Calculated properties

Q: What does transition-state theory on r2SCAN+rVV10 (no better than guessing on published processes) give for the initial uptake of (2,4-dimethylpentadienyl)(ethylcyclopentadienyl)ruthenium after the inhibitor acetic acid (100 Pa; a full layer wherever it stays) on clean ruthenium (0001) versus OH-terminated amorphous SiO$_{2}$ (4.1 OH/nm²) (10 Pa precursor partial pressure) (remark: this method missed its lab check on sticking probabilities; first steps on ideal surfaces, not a film's selectivity; one patch of a glass that a learned potential made; the slab has a lower form; this approach missed its lab check on selectivity; uptake on Ru(0001) is rough; uptake on SiO2 is rough)?
A: The log10 of the uptake rate on Ru(0001) over that on SiO2 (150 °C) is -22.9 and the log10 of the uptake rate on Ru(0001) over that on SiO2 (250 °C) is -18.4.